First-principles data

When the reaction CH3CH2I* → CH3CHI* + H* on Rh(111) precovered with 1.9 acac per nm² (1.57 nm² cell, acac: acetylacetonate) is calculated with rev-vdW-DF2 (remark: this method missed its lab check on clean surfaces' barriers), the energy barrier for the surface reaction from the adsorbed initial state is 0.74 eV and the reverse activation energy relative to the separately adsorbed products is 0.68 eV.